{"formula": "trigonal HfZrTiN3", "sg": "No. 156", "case": "+0.5% uniaxial strain along [0001]", "xc": "SevenNet-l3i5 (machine-learned potential)", "strain energy per atom [meV atom⁻¹]": 0.242, "axial stress under uniaxial loading (tensile positive) [GPa]": 1.393}
{"formula": "monoclinic W4S3Se5", "sg": "No. 8", "case": "-1.5% biaxial strain in the (100) plane", "xc": "CHGNet 0.3.0+D3(BJ) (machine-learned potential)", "strain energy per atom [meV atom⁻¹]": 5.168, "average of the two in-plane principal stresses (tension taken as positive) [GPa]": -3.031}
{"formula": "tetragonal K2BrI", "sg": "No. 123", "case": "+6.75% shear strain between [100] and [001]", "xc": "DFT (LDA)", "strain energy per atom [meV atom⁻¹]": 3.095, "stress in shear [GPa]": 0.467}
{"formula": "orthorhombic Mn3AuZn2", "sg": "No. 65", "case": "-1.6% uniaxial strain along [001]", "xc": "MACE-MPA-0 (machine-learned potential)", "strain energy per atom [meV atom⁻¹]": 0.627, "axial stress under uniaxial loading (tensile positive) [GPa]": -0.813}